DFT results

* bare AlN(10-10), etch step *AlCl2 + Cl2(g) → *AlCl2-Cl + Cl (on 1 Al and 1 N) (Cl2 splitting its Cl-Cl bond; once the site has reacted with 2 Cl2), 0.93 nm² cell: RPBE//r2SCAN+rVV10 (remark: not checked against measurements; a barrierless path may exist; a higher saddle may lie on the way; a lower path may exist; other bonds change too; the product is barely a minimum; the product isn't quite the equation's; the saddle covers only a later part of the step; the saddle covers only part of the step) reverse barrier 0.00 eV
* zinc-blende SiC, point defect La_Si, defect charge of -1: HSE06 (remark: from a small supercell, whose images affect the defect strongly) La–C interatomic distance (4 closest C neighbours) 2.27 angstrom, La–C bond-stretching force constant (4 nearest C neighbours) 11.5 eV/Å²